Simulation summary

When a two-dimensional crystal of ordered WS0.5Te1.5 (Pm) (number of layers: 1) is calculated with r2SCAN+rVV10 (remark: doubtful), the ionization potential (IP) is 4.91 eV.
When a ZrCoPt2(100) slab (I4/mmm) (slab thickness = 5.8 Å) is calculated with PBEsol, the magnetic moment is 0.33 μB per atom.
We ran PBEsol on La2Mn2CGe2 (C2/m) and found that its density of electronic states g(E) within roughly 0.4 eV on either side of the Fermi level is 0.934 states/eV per atom.
We ran HSE06 on Ga2AlAsTe3 (Cm) and found that its calculated minimum direct energy gap is 0.813 eV.
When Na2TaNbO6 (R3) is calculated with SCAN, the enthalpy of mixing ΔH_mix from the R3c end members NaTaO3 and NaNbO3 is 1.204 meV atom⁻¹.
We ran r2SCAN on Mo5Al3 (C2/c) and found that its density of electronic states g(E) within roughly 0.4 eV on either side of the Fermi level is 0.571 states/eV per atom.
We ran SevenNet-l3i5 (machine-learned potential) on Co7Ga3 (C2/m) and found that its lowest zone-centre optic mode frequency (negative when imaginary) is 90.18 cm^-1.
We ran HSE06+D3 on a sheet of ZrSn2S6 (P-31m) (2 layers) and found that its avg. NN distance rNN is 2.557 Å, its geometric thickness (center to center of the outermost atoms) is 9.074 Å and its mean spacing of neighbouring layers is 6.172 Å.
When a (110) film of CaZnIn4 (about 13 Å thick (on the ordered crystal's own axes), with Mg for the outermost Ca) is calculated with LDA, the density of electronic states g(E) within roughly 0.2 eV on either side of the Fermi level is 0.365 states/eV per atom.
When a MgCdZnTe3(010) slab (Cm) (slab thickness = 6.7 Å) is calculated with PBEsol, the ionization potential (IP) is 5.38 eV.
When an ordered Mg0.5Zn0.5Sc(110) slab (P4/mmm) (slab thickness = 4.7 Å) is calculated with r2SCAN, the E_surf is 1.25 J/m2.
We ran LDA on a MoSi3C4(010) slab (Cm) (slab thickness = 6.1 Å) (remark: doubtful: it includes the strain energy of another functional's geometry) and found that its E_surf is 2.46 J/m2.
We ran r2SCAN+SOC on the (100) surface of Ta2Mo (C2/m) (8.0 Å film) and found that its density of electronic states g(E) within roughly 0.2 eV on either side of the Fermi level is 1.041 states/eV per atom.
We ran SOGGA on a Bi-on-Nb substitution in rhombohedral lithium niobate (R3c) (substituted fraction x = 1/8) and found that its calculated largest gap near EF is 2.056 eV and its calculated E_LUMO − E_HOMO is 2.056 eV. In experiments on undoped LiNbO3 (trigonal, R3c), the band gap is 4.2 eV (single crystal).
We ran LDA on Si substituting for Ga (site 1 of 5) in Ga5Al3P3As5 (P3m1) (1 in 15) (remark: doubtful) and found that its cell spin magnetic moment is 0.000 μ_B and its max. atomic spin moment ms is 0.000 μ_B.
When a thin film exposing the (110) face of GdPtSi (roughly 7 Å in thickness, outermost Pt sites occupied by Au) is calculated with HSEsol, the workfunction is 3.95 eV.
We ran HISS on a Rb3BAs2(110) slab (C2/c) (slab thickness = 13.0 Å) and found that its calculated band gap is 1.82 eV.
When a Nb3WMo2(100) slab (Cmmm) (slab thickness = 6.8 Å) is calculated with MACE-MPA-0 (machine-learned potential) (remark: doubtful: the cells may differ in a second way, such as a distortion that only some of them made, so their differences needn't come from the stated change), the E_surf is 2.61 J/m2.
When a Nb2Ti3C5(110) slab (C2/m) (slab thickness = 8.7 Å) is calculated with v2-sregTM, the density of electronic states g(E) within roughly 0.2 eV on either side of the Fermi level is 0.329 states/eV per atom.
When a Co-on-W substitution in WAl5 (P6322) (doped with 12.5% cobalt) is calculated with LDA+SOC, the density of electronic states g(E) within roughly 0.4 eV on either side of the Fermi level is 0.235 states/eV per atom.
When K2TeBr4 (I4/mmm) is calculated with PBEsol, the mean atomic volume is 35.1 Å3/atom.
When the neutral Sn vacancy in ordered Sn0.25Ge0.75 (Cmcm) (supercell of 32 atoms) is calculated with PBEsol, the density of electronic states g(E) within roughly 0.4 eV on either side of the Fermi level is 0.264 states/eV per atom.
We ran r2SCAN+D3(BJ) on a corundum-type vanadium sesquioxide(11-20) slab (R-3c) (slab thickness = 4.8 Å) (remark: doubtful: it includes the strain energy of another functional's geometry) and found that its E_surf is 1.76 J/m2.
We ran optB88-vdW on Nb3Co2RuSi3 (Amm2) (remark: doubtful: it includes the strain energy of another functional's geometry) and found that its enthalpy of mixing ΔH_mix from the P-62m end members NbRuSi and NbCoSi is 5.211 meV atom⁻¹.
We ran r2SCAN on InGa2NAs2 (Imm2) and found that its density of electronic states g(E) within roughly 0.4 eV on either side of the Fermi level is 0.066 states/eV per atom.
We ran MVS on plutonium trichloride (P63/m) and found that its max. atomic spin moment ms is 4.959 μ_B.
We ran PBEsol on the (001) surface of Ag2Cu3Al2 (C2/m) (13.8 Å film) and found that its E_surf is 1.25 J/m2.
When the neutral Ga vacancy (site 4 of 4) in Ga4AlAsSb4 (Cm) (pure-element reservoirs, 30-atom supercell) is calculated with LDA (remark: doubtful: it includes the strain energy of another functional's geometry), the formation energy is 2.37 eV.
We ran LDA on the neutral Y vacancy in a sheet of yttrium bromide (bromine-rich, 32 atoms/cell) (remark: doubtful: it includes the strain energy of another functional's geometry) and found that its formation energy is 1.36 eV.
When the neutral O vacancy (site 4 of 6) in ScZn3InO6 (R3m) (pure-element reservoirs, 33-atom supercell) is calculated with LDA (remark: doubtful: it includes the strain energy of another functional's geometry), the formation energy is 6.52 eV.
When the neutral Sb vacancy (site 2 of 2) in Ga6P3AsSb2 (P3m1) (supercell of 36 atoms) is calculated with r2SCAN, the mean radial shift ⟨Δr⟩ of the defect's first neighbours (negative if inward) is -0.379 Å and the maximum change in position of a host atom is 0.618 Å.
We ran r2SCAN on a FePt4Ni3(100) slab (I4/mmm) (slab thickness = 9.5 Å) and found that its avg. NN distance rNN is 2.582 Å, its film thickness t from the outermost nuclear positions is 7.684 Å and its minimum interatomic distance is 2.543 Å.